monoclinic K3Nb2S11 in C2/c was studied in r2SCAN+rVV10, where its shortest S–S bond length equals 2.07 Å, its shortest Nb–S bond length equals 2.22 Å and its shortest K–S bond length equals 3.19 Å.
monoclinic Cu2In5Y4 in P2/m was studied in r2SCAN, where its shortest Cu–Cu bond length equals 2.55 Å, its shortest Cu–In bond length equals 2.84 Å, its shortest Y–Cu bond length equals 2.91 Å and its shortest In–In bond length equals 3.01 Å.
Within r2SCAN+rVV10, Sb3SeBr4Cl3 in P3m1 is found to have a shortest Sb–Cl bond length of 2.68 Å, a shortest Sb–Se bond length of 2.75 Å and a shortest Sb–Br bond length of 2.83 Å.
Within r2SCAN+U, triclinic O11P3V2 in P-1 is found to have a shortest P–O bond length of 1.50 Å and a shortest V–O bond length of 1.78 Å.
tetragonal CuLaNO in P4/nmm was studied in r2SCAN, where its shortest Cu–N bond length equals 2.06 Å and its shortest La–O bond length equals 2.34 Å.
Within r2SCAN+rVV10, monoclinic zinc acetate dihydrate (C4H10O6Zn) in C2/c is found to have a shortest H–O bond length of 0.99 Å, a shortest H–C bond length of 1.09 Å, a shortest C–O bond length of 1.26 Å and a shortest Zn–O bond length of 1.99 Å.
Within r2SCAN+rVV10, monoclinic Bi2KPd2 in C2/m is found to have a shortest Pd–Bi bond length of 2.72 Å and a shortest K–Pd bond length of 3.34 Å.
tetragonal B2CrMo in I-4m2 was studied in r2SCAN, where its shortest B–B bond length equals 1.83 Å, its shortest Cr–B bond length equals 2.19 Å and its shortest Mo–B bond length equals 2.29 Å.